First-principles data

| compound | space group | theory | E_form [eV atom⁻¹] |
|---|---|---|---|
| BaSn2O5 | Pbam | r2SCAN meta-GGA | -2.2 |
| Mn₆AlSi | P4/mmm | r2SCAN meta-GGA | -0.2 |